{"formula": "orthorhombic Ag2S (silver sulfide)", "sg": "#19", "case": "(001) slab, film thickness 10.6 Å", "xc": "DFT-PBEsol", "ionisation energy [eV]": 5.42}